Mn4IrPdNi2 (Cmmm), at 10 GPa; SCAN+rVV10; magnetic moment 1.8 μB/atom
Mn<sub>2</sub>N (dimanganese nitride) (#162), spins parallel; WC; magnetic moment 1.3 μB/atom
CoAg (#166); r²SCAN; magnetic moment 0.9 μB/atom
Ti<sub>2</sub>W<sub>3</sub>O<sub>12</sub> (#60), on the lattice of In2W3O12; PBEsol; magnetic moment 0.1 μB/atom